Calculated properties

Nb<sub>6</sub>VAl (space group #65) was studied in r²SCAN, where its C<sub>abs</sub>/V of a small sphere in water (400–700 nm) equals 12 μm²/μm³ and its C<sub>abs</sub>/V of a small sphere in water (700–1350 nm) equals 3.2 μm²/μm³. Within r²SCAN, ThMgZn (space group #189) is found to have a C<sub>abs</sub>/V of a small sphere in water (400–700 nm) of 16 μm²/μm³ and a C<sub>abs</sub>/V of a small sphere in water (700–1350 nm) of 2.9 μm²/μm³. Within r²SCAN, TiMnGa (space group #194) is found to have a C<sub>abs</sub>/V of a small sphere in water (400–700 nm) of 15 μm²/μm³ and a C<sub>abs</sub>/V of a small sphere in water (700–1350 nm) of 5.5 μm²/μm³. Within r²SCAN, Pd<sub>3</sub>CuZn<sub>12</sub> (space group #123) is found to have a C<sub>abs</sub>/V of a small sphere in water (400–700 nm) of 20 μm²/μm³ and a C<sub>abs</sub>/V of a small sphere in water (700–1350 nm) of 2.2 μm²/μm³. Within r²SCAN, CoAsTe (space group #31) is found to have a C<sub>abs</sub>/V of a small sphere in water (400–700 nm) of 7.5 μm²/μm³ and a C<sub>abs</sub>/V of a small sphere in water (700–1350 nm) of 1.7 μm²/μm³. Ca<sub>2</sub>MgPd<sub>4</sub>As<sub>3</sub> (space group #115) was studied in r²SCAN, where its C<sub>abs</sub>/V of a small sphere in water (400–700 nm) equals 24 μm²/μm³ and its C<sub>abs</sub>/V of a small sphere in water (700–1350 nm) equals 9.0 μm²/μm³. Within r²SCAN, ScZrMnNi<sub>3</sub> (space group #160) is found to have a C<sub>abs</sub>/V of a small sphere in water (400–700 nm) of 14 μm²/μm³ and a C<sub>abs</sub>/V of a small sphere in water (700–1350 nm) of 3.9 μm²/μm³. Within r²SCAN, Pd<sub>7</sub>InGa<sub>2</sub> (space group #139) is found to have a C<sub>abs</sub>/V of a small sphere in water (400–700 nm) of 19 μm²/μm³ and a C<sub>abs</sub>/V of a small sphere in water (700–1350 nm) of 4.8 μm²/μm³.